Crystal & Symmetry & Case & Method & Remark & Hole mass (harmonic mean over directions) [m_e] \\
\hline
tetragonal ordered Ba$_{0.5}$Sr$_{0.5}$Hf$_{0.5}$Ti$_{0.5}$O$_{3}$ & P4$_{2}$/mmc & - & DFT (PBE) & doubtful & 1.272 \\
orthorhombic Ta$_{2}$VNbO$_{10}$ & Amm2 & at 10 GPa & DFT (PBE) & doubtful & 1.388 \\